Simulation summary

[PET-OMAD-S (machine-learned potential)] In2Pb5 [R-3m, #166]: elastic constant C11 = 39.50 GPa, elastic constant C12 = 42.55 GPa, elastic constant C13 = 30.58 GPa, elastic constant C33 = 64.29 GPa, elastic constant C44 = -1.10 GPa
[PET-OMat-S (machine-learned potential)] FeHf2Ga2 [P4/mbm, #127]: elastic constant C11 = -25.34 GPa, elastic constant C12 = 248.8 GPa, elastic constant C13 = 96.94 GPa, elastic constant C33 = 196.7 GPa, elastic constant C44 = 112.9 GPa
[PET-OMat-S (machine-learned potential)] CdAg4As2 [R-3m]: elastic constant C11 = 91.61 GPa, elastic constant C12 = 83.84 GPa, elastic constant C13 = 51.03 GPa, elastic constant C33 = 73.96 GPa, elastic constant C44 = 3.31 GPa
[SevenNet-0 (machine-learned potential)] BaMgAg2Nb2O8 [P-3, #147], on the lattice of BaMgAg2As2O8: elastic constant C11 = 115.3 GPa, elastic constant C12 = 135.7 GPa, elastic constant C13 = 59.43 GPa, elastic constant C33 = 101.9 GPa, elastic constant C44 = 9.62 GPa
[MACE-MPA-0 (machine-learned potential)] TaAsSe [P4/nmm, #129], on the lattice of UAsSe: elastic constant C11 = 54.53 GPa, elastic constant C12 = 55.79 GPa, elastic constant C13 = 32.53 GPa, elastic constant C33 = -63.43 GPa, elastic constant C44 = 4.19 GPa
[SevenNet-l3i5 (machine-learned potential)] NbAlCo [P6_3/mmc, #194], on the lattice of NbRuCo: elastic constant C11 = 67.17 GPa, elastic constant C12 = 535.4 GPa, elastic constant C13 = 171.3 GPa, elastic constant C33 = 359.1 GPa, elastic constant C44 = 38.42 GPa
[PET-OMat-S (machine-learned potential)] Ag3Cu3Sn2 [R3m, #160]: elastic constant C11 = 126.3 GPa, elastic constant C12 = 81.93 GPa, elastic constant C13 = 66.24 GPa, elastic constant C33 = 140.4 GPa, elastic constant C44 = 10.28 GPa
[PET-MAD-S 1.6 (machine-learned potential)] AgTaF6 (silver hexafluorotantalate) [P4_2/mcm, #132]: elastic constant C11 = 52.48 GPa, elastic constant C12 = 40.21 GPa, elastic constant C13 = 30.78 GPa, elastic constant C33 = 51.10 GPa, elastic constant C44 = -3.64 GPa
[SevenNet-l3i5 (machine-learned potential)] ZrNb9 [P4/mmm]: elastic constant C11 = 204.0 GPa, elastic constant C12 = 138.3 GPa, elastic constant C13 = 139.2 GPa, elastic constant C33 = 195.7 GPa, elastic constant C44 = -6.21 GPa
[MACE-MPA-0 (machine-learned potential)] EuNi4Sb2 [R-3m, #166]: elastic constant C11 = 157.4 GPa, elastic constant C12 = 65.44 GPa, elastic constant C13 = 48.60 GPa, elastic constant C33 = 116.3 GPa, elastic constant C44 = 17.70 GPa
[EAM (force field)] PdPt6 [R-3m, #166]: elastic constant C11 = 235.1 GPa, elastic constant C12 = 168.0 GPa, elastic constant C13 = 140.5 GPa, elastic constant C33 = 261.7 GPa, elastic constant C44 = 6.38 GPa
[PET-OMAD-S (machine-learned potential)] Ba2CaN2 [I4/mmm, #139]: elastic constant C11 = 62.86 GPa, elastic constant C12 = 20.19 GPa, elastic constant C13 = 41.31 GPa, elastic constant C33 = 85.82 GPa, elastic constant C44 = -9.88 GPa
[PET-OMat-S (machine-learned potential)] Ir3PtAl4 [R-3m, #166]: elastic constant C11 = 283.7 GPa, elastic constant C12 = 211.0 GPa, elastic constant C13 = 139.2 GPa, elastic constant C33 = 353.6 GPa, elastic constant C44 = -33.07 GPa
[GGA-PBEsol] TiCoCuNi [F-43m, #216] (remark: doubtful: the cell is unstable against strain in DFT): elastic constant C11 = 126.7 GPa, elastic constant C12 = 231.9 GPa, elastic constant C44 = 98.98 GPa
[PET-OMat-S (machine-learned potential)] LaAu4Zn3 [P4/mmm, #123]: elastic constant C11 = 92.58 GPa, elastic constant C12 = 54.27 GPa, elastic constant C13 = 82.20 GPa, elastic constant C33 = 114.3 GPa, elastic constant C44 = -2.51 GPa
[MACE-MPA-0 (machine-learned potential)] Ni8AuCuSn2 [P3m1]: elastic constant C11 = 250.6 GPa, elastic constant C12 = 137.3 GPa, elastic constant C13 = 100.6 GPa, elastic constant C33 = 271.6 GPa, elastic constant C44 = 20.32 GPa
[MACE-MPA-0 (machine-learned potential)] Hg2SiS4 [I-42m, #121]: elastic constant C11 = 23.74 GPa, elastic constant C12 = 51.16 GPa, elastic constant C13 = 31.60 GPa, elastic constant C33 = 40.59 GPa, elastic constant C44 = 20.12 GPa
[HSE06+D3] CO2 (carbon dioxide) [Pa-3, #205] (remark: doubtful: the result may have an error that comes from the set-up or the analysis): elastic constant C11 = 0.77 GPa, elastic constant C12 = -1.62 GPa
[r²SCAN] HfNb2In [P4/mmm, #123] (remark: doubtful: the cell is unstable against strain in DFT): elastic constant C11 = 149.9 GPa, elastic constant C12 = 191.8 GPa, elastic constant C13 = 91.91 GPa, elastic constant C33 = 233.3 GPa, elastic constant C44 = 67.60 GPa
[MACE-MPA-0 (machine-learned potential)] NiAgCuAl5 [P3m1, #156]: elastic constant C11 = 142.7 GPa, elastic constant C12 = 93.87 GPa, elastic constant C13 = 56.98 GPa, elastic constant C33 = 124.3 GPa, elastic constant C44 = 20.77 GPa
[PET-OMAD-S (machine-learned potential)] KAlSe2 [I-42d, #122]: elastic constant C11 = 65.98 GPa, elastic constant C12 = 23.09 GPa, elastic constant C13 = 19.53 GPa, elastic constant C33 = 21.46 GPa, elastic constant C44 = 13.92 GPa
[vdW-DF-cx] CsNbO3 (cesium niobate) [R3m, #160] (remark: doubtful: the cell is unstable against strain in DFT): elastic constant C11 = 165.4 GPa, elastic constant C12 = 49.47 GPa, elastic constant C13 = 18.66 GPa, elastic constant C33 = 171.4 GPa, elastic constant C44 = 12.77 GPa
[MACE-MPA-0 (machine-learned potential)] KCd4Bi3 [P4/mmm]: elastic constant C11 = 32.94 GPa, elastic constant C12 = 12.80 GPa, elastic constant C13 = 22.09 GPa, elastic constant C33 = 37.97 GPa, elastic constant C44 = -0.70 GPa
[SG4] BaO (barium oxide) [P6_3mc, #186]: elastic constant C11 = 72.18 GPa, elastic constant C12 = 74.30 GPa, elastic constant C13 = 23.91 GPa, elastic constant C33 = 50.69 GPa, elastic constant C44 = 19.83 GPa
[PET-OMat-S (machine-learned potential)] Pd6In [R-3, #148]: elastic constant C11 = 238.6 GPa, elastic constant C12 = 129.9 GPa, elastic constant C13 = 89.89 GPa, elastic constant C33 = 223.9 GPa, elastic constant C44 = 23.25 GPa
[SevenNet-0 (machine-learned potential)] V6CrRu [P4/mmm, #123]: elastic constant C11 = 172.5 GPa, elastic constant C12 = 226.3 GPa, elastic constant C13 = 171.3 GPa, elastic constant C33 = 245.2 GPa, elastic constant C44 = -43.45 GPa